Calculated properties

[r2SCAN+rVV10] MgTiO₃(0001) [R3̄] with an Au(111) [Fm3̄m] overlayer (remark: this method failed a lab check: work of separation): W_sep = 0.851 J/m²
[r2SCAN+rVV10] BaTe(100) [Fm3̄m] with a CdF₂(110) [Fm3̄m] overlayer: W_sep = 0.808 J/m², minimum atom–atom distance between film and substrate = 2.51 Å, interfacial dipole = 0.184 eV
[r2SCAN+rVV10] BaZrO₃(100) [Pm3̄m] with a BaSnO₃(100) [Pm3̄m] overlayer: W_sep = 3.11 J/m², minimum atom–atom distance between film and substrate = 2.03 Å, interfacial dipole = 1.89 eV
[r2SCAN+rVV10] Fm-3m BaTe(100) on Ia-3 Lu2O3(100), fit 2: W_sep = 1.26 J/m², minimum atom–atom distance between film and substrate = 2.39 Å, interfacial dipole = 0.572 eV
[r2SCAN+rVV10] Fm-3m Ag(100) on Fm-3m LaS(100): W_sep = 1.32 J/m², minimum atom–atom distance between film and substrate = 3.40 Å, work function of Ag minus that of LaS = 2.30 eV
[r2SCAN+rVV10] SmSI(0001) [R3̄m] with a CdBr₂(0001) [P6₃mc] [4H polytype] overlayer: W_sep = 0.160 J/m², minimum atom–atom distance between film and substrate = 3.74 Å, interfacial dipole = 0.00819 eV
[r2SCAN+rVV10] Pnma PtSi(100) on P63mc AlN(10-10) (remark: this method failed a lab check: work of separation): W_sep = 2.20 J/m²
[r2SCAN+rVV10] HfSiO₄(110) [I4₁/amd] with a ZrO₂(110) [P2₁/c] overlayer: W_sep = 1.27 J/m², minimum atom–atom distance between film and substrate = 1.98 Å, interfacial dipole = -1.61 eV
[r2SCAN+rVV10] TaIr₃(100) [Pm3̄m] with a HfIr₃(100) [Pm3̄m] overlayer, lattice match 3: W_sep = 8.20 J/m², minimum atom–atom distance between film and substrate = 2.70 Å, work function of HfIr₃ minus that of TaIr₃ = 0.0878 eV
[r2SCAN+rVV10] InF₃(0001) [R3̄c] with a NbRu(110) [P4/mmm] overlayer (remark: this method failed a lab check: work of separation): W_sep = 1.87 J/m²
[r2SCAN+rVV10] CaSnO₃(001) (orthorhombic perovskite structure)/Ir(111) interface (remark: this method failed a lab check: a work of adhesion's change between two substrates): W_sep = 1.83 J/m², adhesion work (no more than twice the surface energy of the metal) = 1.83 J/m², wetting angle = 112 °
[r2SCAN+rVV10] MgTa₂O₆(100) [P4₂/mnm] with a TiO₂(100) [P4₂/mnm] overlayer: W_sep = 2.66 J/m², minimum atom–atom distance between film and substrate = 1.90 Å, interfacial dipole = -0.416 eV